DFT results

We ran DFT-LDA on tetragonal Zn3STe2 (I-4m2) and found that its energy of formation is -0.54 eV per atom. When a neutral missing Se atom (V_{Se}) in cubic Be4TeSe3 (P-43m) (32-atom host supercell, chemical potentials taken from the elemental phases) is calculated with r2SCAN meta-GGA, the defect formation energy is 5.27 eV. We ran DFT (PBE) on tetragonal Ni3Zn2Al (P4/mmm) and found that its density of states within about 0.4 eV of the Fermi level is 0.463 states/eV per atom. When a neutral Si-on-Ta antisite in TaSiAs (P4/nmm) (24-atom cell) is calculated with LAK, the density of states within about 0.4 eV of the Fermi level is 0.285 states/eV per atom.